crystal; space group; theory; shear modulus [GPa]; Young's modulus [GPa]; Poisson ratio; density [g/cm³]; hydrostatic bulk modulus [GPa]; universal anisotropy index
MgMnMo₂N₄; P2/c, no. 13; r2SCAN; 151; 378; 0.25; 6.83; 255; 0.92